Computed values

At the PBEsol ΔSCF on r2SCAN+rVV10 geometries level, an F atom (bonded to La of the surface; accepting 3 H bonds from O) of reacted XeF2 (split into Xe (with no bond to the surface) and 2 × F (on La)) on hydroxylated (0001) slab of hexagonal La2O3 (OH coverage: 10.0 nm⁻²) (θ = 0.83 nm⁻²) (remark: not checked against measurements; one of several forms of this termination; the surface is metastable, as it has a lower form; other products may be lower; a little less sure, as it converged slowly) shows a F 1s XPS chemical shift referenced to the F atom bonded to Xe in the free XeF2 molecule of -4.75 eV.
According to r2SCAN on HSE06 geometries, a monovacancy next to substitutional Mg in diamond (C) (charge +1, spin 3/2, about C2h symmetry, nucleus: C with 4 C at 1.49 to 1.55 Å, 1.49 Å from the atom with the most spin, mean of 2 alike) (remark: a state with opposed spins is lower; the ground state is unsure; in a test radical the isotropic part was over 25% off the all-electron value) has a carbon-13 contact hyperfine coupling of -5.94 MHz and a b(¹³C) (where A∥ = a + 2b) of 0.58 MHz.
At the PBEsol with a finer k-mesh on r2SCAN+rVV10 geometries level, (001)-oriented polar orthorhombic Hf0.5Zr0.5O2 (space group Pca2_1) between short-circuited tantalum-terminated TaN(111) electrodes (thickness 8 cation planes, ordered alloy, NaCl-type TaN strained to the film, abrupt single-domain model, cubic fluorite as the polarization reference, top interface with 1/2 additional O per outermost cation, polarization down (away from the top)) (remark: the same calculation in HSE06 missed its lab check; an electrode reconstructed) shows a Schottky barrier for electrons Φ_Bn (P away from the contact) of 0.55 eV, an electron barrier Φ_e at the interface with positive bound polarization charge of 1.54 eV, a φ_Bp at the interface where P points from the electrode into the film of 3.51 eV and a hole SBH at the interface on the head side of the polarization vector of 2.52 eV.
According to HSE, Si on Al's site near the interface of Al2O3 on Si(001) (2.5 Å into the amorphous Al2O3 from interface 2, the lower (001) face of Si against Al2O3, at a site bonded to 4 O, Fermi level at the VBM of Si, against Si and fcc Al) (remark: one site in one model; includes a wider rearrangement of the stack; a hybrid's energy for a metal is a doubtful reference; not checked against measurements) has an E_form(q = +1) of 0.55 eV.
According to r²SCAN, interstitial hydrogen near the interface of SiO2 with Si0.75Ge0.25(001) pseudomorphically strained to Si (host a-SiO2, depth from interface 2: 1.0 Å, bonded neighbors: 1 O at q = +1, 1 Si at q = -1) (remark: one site in one model; shallow levels aren't counted; its rebonding leaves an atom further out short of a bond) has an energetically favoured charge state with E_F at the top of the Si0.75Ge0.25 valence band of 1 e and a stable charge state for the Fermi level at the Si0.75Ge0.25 conduction band minimum of -1 e.
According to LAK on r2SCAN geometries, an In atom (bonded to 6 O; 3.40 Å from the defect) at interstitial H (charge -1; as a hydroxyl; nearest metals Zn at 2.4 Å, In at 2.6 Å, In at 2.7 Å, Ga at 2.9 Å and Zn at 2.9 Å) in amorphous indium gallium zinc oxide with an atomic ratio of In:Ga:Zn = 1:1:2 (remark: such values missed their lab check, which had only other elements; a learned potential made the glass; it may ionize in a larger cell; metals trap two of the electrons, and in HSE06 such forms are almost never as stable as charge +1; includes a lasting rearrangement of the glass; the sign means little, as η is near 1) has a ¹¹⁵In NMR quadrupolar coupling parameter C_Q of 211 MHz.
At the harmonic transition-state theory on rev-vdW-DF2 level, the elementary step Al(CH3)2Cl* → Al(CH3)2* + Cl* on RhAl(110) (Al/Rh termination, Rh precoverage 15.8 nm⁻²) (1.01 nm² surface supercell) (remark: this method missed its lab check on clean surfaces' barriers; may be too fast, as any rise to the separated fragments isn't counted) shows a log10 of the fraction of gas-phase collisions with the surface that lead to reaction at 300 °C of 0.0.
According to r2SCAN+rVV10//rev-vdW-DF2, MoO2(acac)2 adsorbed on Mo(110) precovered with 9.1 NH per nm² (1.75 nm² cell, acac: acetylacetonate) (remark: the same calculation in rev-vdW-DF2 missed its lab check on clean surfaces; the layer rearranges into a higher form than its reference, and a lower one may exist; the layer has a lower arrangement that the search missed) has an E_ad (negative = bound) of -5.52 eV.
According to r2SCAN on r2SCAN+rVV10 geometries, the reaction Si-O + CH3OH → Si-OCH3 + H-O of one molecule with one Si-O bond in amorphous HfSiO4 (at one 1.62 Å bond picked for a low transition state, with the attacked Si bonded to 4 O, and the leaving O to 1 Si and 2 Hf at angles of 93° and 171° to the bond) (remark: barely checked against measurements; a learned potential made the glass; other bonds change too; probably about 0.2 eV too low, to judge by coupled cluster on molecules; the search is unsure in glasses with a metal; the highest of 2 saddles; includes the molecule's move from another atom, where it may react more easily; the attacked bond doesn't fully break; a higher saddle may lie on the way) has a barrier height from the molecule's lowest-energy configuration adjacent to the bond of 1.33 eV.
At the HSE level, an Ag dopant on a Si site in 4H-SiC in P63mc (4H polytype, charge -2, spin 1/2, on the hexagonal site of Si, about C1 symmetry, nucleus: C with 4 Si at 1.87 to 1.90 Å, 2.91 Å from the atom with the most spin) shows a carbon-13 contact hyperfine coupling of 12.9 MHz, a b(¹³C) (where A∥ = a + 2b) of 5.62 MHz, a Voronoi spin population of the atom of 0.048 electrons, an integrated s spin density inside the atomic PAW sphere of 0.003 electrons and a l = 1 component of the spin population in the atom's PAW sphere of 0.030 electrons.
According to HSE, a S dopant on an O site next to an Al dopant on a Hf site in monoclinic HfO2 (charge 0, spin 1/2, on the O site with 3 Hf at a mean 2.08 Å, about C1 symmetry, nucleus: Hf with 7 O at 2.08 to 2.24 Å and 1 S at 3.02 Å, 3.02 Å from the atom with the most spin) (remark: this charge is never the stable one; the isotropic part lacks core polarization) has a ¹⁷⁷Hf Fermi contact hyperfine interaction of -12.0 MHz and a dipolar ¹⁷⁷Hf hyperfine coupling constant T (A∥ = a_iso + 2T) of 0.36 MHz.
At the HSE level, an interstitial F atom next to a F dopant on an O site in monoclinic ZrO2 (charge -1, spin 1/2, on the O site with 3 Zr at a mean 2.09 Å, about C1 symmetry, nucleus: Zr with 6 O at 2.03 to 2.30 Å and 1 F at 2.34 Å, 3.42 Å from the atom with the most spin) shows a Voronoi spin population of the atom of 0.029 electrons, an integrated s spin density inside the atomic PAW sphere of 0.002 electrons and a d-projected spin magnetization within the atom's PAW sphere of 0.022 electrons.